{"formula": "monoclinic RuMg2Ag3O6", "sg": "C2/m", "xc": "DFT-r2SCAN", "ΔE_f [eV/atom]": -1.35}
{"formula": "triclinic Pu2Cs3Cl8", "sg": "P-1", "xc": "r2SCAN+U", "ΔE_f [eV/atom]": -2.35}
{"formula": "cubic CrBaNaH6", "sg": "F-43m", "xc": "DFT-r2SCAN", "ΔE_f [eV/atom]": -0.39}
{"formula": "orthorhombic ThBa3Te7", "sg": "Imm2", "xc": "r2SCAN+rVV10", "ΔE_f [eV/atom]": -1.56}
{"formula": "cubic Pu3LaBa4O12", "sg": "Im-3m", "xc": "DFT-r2SCAN", "ΔE_f [eV/atom]": -3.26}
{"formula": "monoclinic hydrogen hexatitanate (Ti6O11(OH)2)", "sg": "C2/m", "xc": "DFT-r2SCAN", "ΔE_f [eV/atom]": -2.96}
{"formula": "cubic Ni4MgSc", "sg": "F-43m", "xc": "DFT-r2SCAN", "ΔE_f [eV/atom]": -0.38}
{"formula": "Zr5S2", "sg": "C2/c", "xc": "DFT-r2SCAN", "ΔE_f [eV/atom]": -1.01}